crystal; space group; case; measured; theory; mean lattice thermal conductivity at 300 K by the Boltzmann equation in a learned potential [W/(m K)]; lattice thermal conductivity in its best direction at 300 K by the Boltzmann equation in a learned potential [W/(m K)]; lattice thermal conductivity in its worst direction at 300 K by the Boltzmann equation in a learned potential [W/(m K)]; ratio of the best direction's lattice thermal conductivity to the worst's at 300 K by the Boltzmann equation in a learned potential; mean lattice thermal conductivity with one isotope of each element at 300 K by the Boltzmann equation in a learned potential [W/(m K)]; mean width of the phonons, as a share of their frequency, at 300 K by the Boltzmann equation in a learned potential [%]
Tl2Pb2In10SnTe19; C2; temperature: 300; -; Boltzmann equation in PET-MAD, on a structure that the potential relaxed and DFT didn't; 0.24; 0.27; 0.22; 1.22; 0.25; 2.80
nickel oxide (NiO); Fm3̄m; temperature: 300, grain: 20; thermal conductivity = 45 W/(m K) (298 K); Boltzmann equation in PET-OMat, on a structure that the potential relaxed and DFT didn't; 32.43; 32.43; 32.43; 1.00; 33.22; 2.20